First-principles data

TiCoNi4Al4 (space group Cm), (010) surface, 6.1 Å film
functional: mBEEF
remark: doubtful: it includes the strain energy of another functional's geometry
surface energy: 1.92 J/m²

Sb2SnZn2 (space group #108), (100) slab, d_slab = 4.2 Å
functional: PET-MAD-S 1.6 (machine-learned potential)
surface energy: 0.43 J/m²